alpha-Al2O3, Ca_Al–C_Al pair
functional: PBE0
transition level above valence band (+1/0): 1.42 eV
transition level above valence band (0/-1): 5.64 eV
transition level above valence band (-1/-2): 5.79 eV
transition level above valence band (-2/-3): 6.70 eV

Mg3HgTe4 in P-43m, N on Te's site
functional: r2SCAN+rVV10 with HSE06 band edges
transition level above valence band (+3/+1): 0.12 eV
transition level below conduction band (+3/+1): 1.86 eV
transition level above valence band (0/-1): 0.43 eV
transition level below conduction band (0/-1): 1.56 eV

copper indium aluminum telluride (Cu2InAlTe4) in No. 121, point defect N_Te
functional: DD-RSH-CAM
transition level above valence band (0/-1): 0.05 eV
transition level below conduction band (0/-1): 1.43 eV

hafnium oxide (HfO2) in No. 29, Mg_Hf–Al_Hf pair
functional: HSE
remark: the host may rearrange around Al_Hf–Mg_Hf(-1)
transition level above valence band (-1/-3): 1.81 eV
transition level below conduction band (-1/-3): 4.28 eV

titanite-type TaAlCaO5, point defect V_Ta
functional: HSE
transition level above valence band (-3/-5): 3.24 eV
transition level below conduction band (-3/-5): 2.31 eV

SrCa2O3 in P-3m1, interstitial O
functional: HSE
transition level above valence band (+1/0): 0.27 eV
transition level below conduction band (+1/0): 4.74 eV
transition level above valence band (0/-2): 3.27 eV
transition level below conduction band (0/-2): 1.73 eV

A-La2O3, H_i–Si_La pair
functional: r²SCAN
transition level above valence band (+2/0): 2.77 eV
transition level above valence band (0/-2): 4.01 eV

strontium scandium phosphide (Sr3ScP3) in No. 14, point defect Mn_Sc
functional: r2SCAN+rVV10 with HSE06 band edges
remark: further charges may be stable
transition level above valence band (+2/+1): 0.36 eV
transition level below conduction band (+2/+1): 1.99 eV

Zn2BaSi2O7 in No. 63, point defect Ba_Zn
functional: DD-RSH-CAM
transition level above valence band (+2/+1): 0.61 eV
transition level below conduction band (+2/+1): 7.04 eV
transition level above valence band (+1/0): 1.61 eV
transition level below conduction band (+1/0): 6.04 eV

AgIn2PSe2 in I-4m2, Sr on Ag's site
functional: HSE
transition level above valence band (+1/0): 0.85 eV
transition level below conduction band (+1/0): 0.01 eV

ZnGaAsS in R3m, N on S's site
functional: HSE
transition level above valence band (0/-1): 0.04 eV
transition level below conduction band (0/-1): 1.87 eV

AuLaBaSeS2 in No. 63, point defect V_Se
functional: HSE
remark: further charges may be stable
transition level above valence band (+2/0): 0.68 eV
transition level below conduction band (+2/0): 1.75 eV
transition level above valence band (0/-2): 2.31 eV
transition level below conduction band (0/-2): 0.12 eV

lithium magnesium osmium hydride (LiMg4Os2H13) in No. 194, point defect Mg_Li
functional: r2SCAN with HSE06 band edges
remark: further charges may be stable
transition level above valence band (+1/0): 4.20 eV
transition level below conduction band (+1/0): 0.39 eV

CdZnSe2 in Cm, In on Cd's site, site 2a at 0 0 0
functional: DD-RSH-CAM
transition level above valence band (+1/0): 2.37 eV
transition level below conduction band (+1/0): 0.02 eV

CaFe2O4-type La2BaO4, point defect Mg_La, site 4c at 0.07 0.25 0.89
functional: r2SCAN with HSE06 band edges
remark: further charges may be stable
transition level above valence band (+1/-1): 0.88 eV
transition level below conduction band (+1/-1): 3.67 eV

CdCu2SiSe3S in No. 8, point defect Mg_Cu
functional: r2SCAN with HSE06 band edges
remark: further charges may be stable
transition level above valence band (+1/0): 1.66 eV
transition level below conduction band (+1/0): 0.02 eV

cubic antiperovskite Ca3GeO in No. 221, point defect V_Ca
functional: r2SCAN with HSE06 band edges
transition level above valence band (0/-1): 0.00 eV
transition level below conduction band (0/-1): 0.48 eV
transition level above valence band (-1/-2): 0.01 eV
transition level below conduction band (-1/-2): 0.47 eV

Rb2OHBr in No. 11, point defect Cl_O
functional: HSE
transition level above valence band (+1/0): 3.60 eV
transition level below conduction band (+1/0): 1.45 eV
transition level above valence band (0/-1): 3.63 eV
transition level below conduction band (0/-1): 1.42 eV

Mg2Si2As3P in C2, Nb on Si's site
functional: r2SCAN with HSE06 band edges
transition level above valence band (+1/0): 0.78 eV
transition level below conduction band (+1/0): 1.06 eV
transition level above valence band (0/-1): 1.66 eV
transition level below conduction band (0/-1): 0.17 eV

Cu6As4S9 in No. 1, point defect S_As, site 1a at 0.87 0.29 0.37
functional: r2SCAN with HSE06 band edges
remark: further charges may be stable
transition level above valence band (0/-1): 0.09 eV
transition level below conduction band (0/-1): 1.02 eV

barium platinum sulfide (BaPt2S3) in No. 92, point defect Y_Ba
functional: r2SCAN with HSE06 band edges
transition level above valence band (+1/0): 2.02 eV
transition level below conduction band (+1/0): 0.05 eV

24R-SiC in R3m, interstitial Li
functional: r2SCAN with HSE06 band edges
transition level above valence band (+1/0): 2.54 eV
transition level below conduction band (+1/0): 0.06 eV

P2TeS6 in No. 146, point defect F_S, site 9b at 0 0.68 0.14
functional: HSE
transition level above valence band (+1/0): 1.13 eV
transition level below conduction band (+1/0): 0.86 eV
transition level above valence band (0/-1): 1.43 eV
transition level below conduction band (0/-1): 0.57 eV

strontium zinc arsenide (SrZn2As2) in No. 164, point defect C_As
functional: r2SCAN with HSE06 band edges
transition level above valence band (0/-1): 0.01 eV
transition level below conduction band (0/-1): 1.13 eV